Calculated properties

## Ga2AgZr (space group P4/mmm), at p = 4.5 GPa
PET-OMAD-S (machine-learned potential) results
min. optical phonon freq. at Γ (imag. as negative): 91.22 1/cm

## TlSeS (space group P21/c)
PET-OMat-S (machine-learned potential) results
min. optical phonon freq. at Γ (imag. as negative): 20.32 1/cm

## GaAl4N2As3 (space group I-4m2)
DFT (r2SCAN) results
min. optical phonon freq. at Γ (imag. as negative): 72.26 1/cm

## CuPtPd2 (space group P4/mmm)
SevenNet-0 (machine-learned potential) results
min. optical phonon freq. at Γ (imag. as negative): 76.37 1/cm